DFT results

DFT (LDA) run on triclinic Ni₂Pt₄Zr₃Hf₃ [P-1], superlattice with a 2 + 2 repeat finished: density of electronic states g(E) within roughly 0.4 eV on either side of the Fermi level = 0.731 states/eV per atom
DFT-PBEsol run on CoPt2NiAl4 [Pmmm] finished: a = 2.951 angstrom, lattice constant b = 5.841 angstrom, unit-cell edge length c = 6.004 angstrom, ρ_calc = 9.878 g cm⁻³, mean nearest-neighbour (NN) spacing = 2.528 angstrom, mean interatomic distance between platinum and its 14 nearest neighbouring atoms = 2.771 angstrom
SCAN+rVV10 run on tetragonal VLaO₄ (remark: doubtful: it includes the strain energy of another functional's geometry) finished: formation energy = -3.39 eV/atom
DFT-PBEsol run on orthorhombic Ag₂CsIBrCl [Amm2], superlattice with a 1 + 1 repeat finished: formation energy = -0.90 eV/atom